Computed values

We ran r2SCAN+rVV10 on Al-substituted polar orthorhombic HfO2 with Al on 6.25% of cation sites and 1.56% of the O sites vacant to compensate it ((111) thin film, in-plane biaxial strain 0%, one Hf30Al2O63 quasirandom supercell, homogeneous ferroelectric switching along the polar/spacer layer-exchange path) and found that its mean anion displacement relative to the cations is 0.461 Å and its effective charge per anion over the polarization reversal path is -1.94 e.
When interstitial B at the coincidence interface of Si-terminated CoSi2(111) with Si-terminated 3C-SiC(111) (one solute atom per 1.10 nm², matched at 9:13 surface cells, rotated by 13.9°, SiC strained by 1.5% and 1.5%) is calculated with r²SCAN (remark: not checked against measurements; an idealized interface, with no sites tried inside the SiC; includes a transfer of charge that parted faces wouldn't have), the surface segregation energy of an interstitial solute from bulk CoSi2 onto the SiC fracture surface (< 0 when bound) is -3.01 eV.
When a C atom (bonded to 3 C and Pt) of intact adsorbed Pt(MeCp)Me3 on bare α-Al2O3 (0001) substrate (areal coverage of 0.73 per square nanometer) is calculated with r2SCAN on r2SCAN+rVV10 geometries, the Q_Bader of C (ground state) is -0.13 e, the C Bader charge (core-hole state, incl. hole charge) is -1.18 e and the extra electrons in the adsorbate's Bader volumes with the core hole relative to the ground state (overestimate of charge transfer) is 0.09.
When an interstitial boron atom (B_i) in monoclinic Al3N4Y (space group Cm) (ordered compound, μi set to the pure elements) is calculated with HSE06 (remark: a lower state may be missing; not checked against measurements), the formation energy (charge +1, Fermi level at VBM) is -0.73 eV, the formation energy (charge 0, Fermi level at VBM) is 2.40 eV, the formation energy (charge -1, Fermi level at VBM) is 5.58 eV and the formation energy (charge -2, Fermi level at VBM) is 9.26 eV.
We ran RPBE//rev-vdW-DF2 on SiI2N(CH3)2* → SiIN(CH3)2* + I* on the Si-terminated tetragonal MoSi2(112) surface (remark: not checked against measurements) and found that its reaction energy for separately adsorbed reactants and products is -0.51 eV.
When an ordered monolayer of the sulfonic acid C18H38O3S (R-SO3H → RSO3* + H*, R = octadecyl, H* on a surface anion) on clean (001) surface of monoclinic WO3 is calculated with rev-vdW-DF2 (remark: not checked against measurements; a small difference, which magnifies errors; at one density or more, protons moved, so the layer isn't quite the equation's product), the reaction energy per additional molecule as coverage goes from 1.84 to 3.69 nm⁻² (negative if favourable) is -2.8 eV.
We ran r2SCAN+rVV10 on rescaled rev-vdW-DF2 geometries on subsurface interstitial O under the stepped Ru(10-15) surface (1.0 O atoms/nm², most stable site 2.15 to 4.3 Å deep) (remark: the same calculation in rev-vdW-DF2 missed its lab check on pure metals) and found that its E_abs(O) relative to gas-phase H2O minus H2 (negative = energetically favorable) is 3.22 eV and its energy relative to the adsorbed state O* is 4.12 eV.
We ran ωB97M-V//ωB97X-D3(BJ) on gaseous NbBr4⁻ (anion of: niobium tetrabromide) and found that its spin degeneracy of the electronic ground state is 3.